[PBEsol+DMFT] NaTlMnH6 (space group F-43m) (remark: not the ground state): largest lasting moment of a d shell in the paramagnet = 3.160 μB, largest instantaneous moment of a d shell = 3.360 μB